Calculated properties

crystal & space group & case & functional & remark & result \\
\hline
Σ33 (225)[1-10] symmetric tilt grain boundary in fcc Au & - & - & r²SCAN & this method missed its lab check; may include another fault beside the boundary; a lower structure may exist; may depend on the cell's size & GB energy 0.259 J m⁻²; excess volume per unit interface area 0.17 angstrom \\
the reaction MoOCl4* → MoOCl3* + Cl* on Mo(110) precovered with 14.3 Zn per nm² & - & 1.12 nm² cell & rev-vdW-DF2 & this method missed its lab check on clean surfaces' barriers; DFT didn't follow the whole path & energy barrier for the surface reaction from the adsorbed initial state 0.43 eV; transition-state energy referenced to the vapor-phase reactant -2.05 eV \\
hydrolysis of the Si–O bond in SiH$_2$(OSiH$_3$)–OSiH$_3$ (hydrogen silsesquioxane cluster model) in water & - & 3 further explicit waters, in pure water, associative path & DLPNO-CCSD(T)/CBS//B3LYP-D4 plus ωB97M-V/SMD solvation & this method missed its lab check & complexation free energy at 25 °C (reactant complex minus separated reactants) 29.2 kJ mol⁻¹; ΔG of the first intermediate (adduct) vs. separated reactants at 25 °C 50.9 kJ mol⁻¹; TS2 free energy referenced to the free reactants (H-transfer step, T = 25 °C) 86.8 kJ mol⁻¹; Gibbs free energy of the second intermediate (adduct) relative to the separated reactants at 25 °C 84.6 kJ mol⁻¹; product-complex free energy at 25 °C, referenced to the free reactants 36.5 kJ mol⁻¹ \\
clean Cu(111) & - & reaction Ru(EtCp)2 → Ru(EtCp)* + EtCp* (Ru(EtCp)2 = bis(ethylcyclopentadienyl)ruthenium) at a full inhibitor layer of 1-hexyne (bound by BuCCH → C6H9* + ½ H2; 6.1 per nm²), 1.48 nm² cell & rev-vdW-DF2//r2SCAN+rVV10 & not checked against measurements; a structure isn't fully relaxed; a surface atom is drawn up, over an unknown barrier; from a constrained structure, not a true saddle; its electronic state is in doubt & transition-state energy relative to the separated reactants 5.53 eV; activation energy E$_a$ referenced to the adsorbed state 5.89 eV; transition-state destabilization by the inhibitor (positive if raised), inhibited minus uninhibited surface at their respective best sites 5.42 eV \\
substitutional Co on Si sites at the (110) twin boundary of MnP-type NiSi & - & one solute atom per 0.68 nm² & r²SCAN & not checked against measurements & ΔE$_{seg}$ for the lowest-energy segregation site, bulk NiSi substitutional reference (negative = attractive) -0.83 eV \\
a-InZnO (In:Zn = 1:3) & - & O atom (bonded to 2 In and 2 Zn; 3.88 Å from the defect) at an O vacancy (charge +2; the missing O was bonded to 2 In and 2 Zn; nearest metals In at 2.2 Å, Zn at 2.5 Å, Zn at 2.5 Å, In at 2.7 Å and In at 3.2 Å) & r²SCAN & not checked against measurements; a learned potential made the glass; without the cell's charged background, about 0.2 eV higher per unit of positive charge; with the core hole its sign may differ & initial-state O 1s core-level binding energy shift relative to the O average in the defect-free film 0.30 eV; initial-state O 1s core-level binding energy shift relative to the same atom in the defect-free structure -0.04 eV \\
clean Ir(111) & - & Cl atom (bonded to 3 Ir of the surface; one of 2 alike) of reacted Cl2 (split into 2 × Cl (on Ir)), coverage 0.98 per nm² & RPBE ΔSCF on r2SCAN+rVV10 geometries & other products may be lower & Cl 2p3/2 core-level binding energy (CLBE, Fermi-level reference, aligned to one measured peak) 198.88 eV \\
dinickel silicide & Pnma, no. 62 & (001) facet, outer planes as cut: Ni/Ni/Si/Ni at depths of 0.0/0.7/1.3/1.7 Å, axes: 5.0 × 3.7 × 7.0 Å & r2SCAN+rVV10//rev-vdW-DF2 & not checked against measurements & E$_{surf}$ (at mid-range chemical potentials) 2.93 J m⁻² \\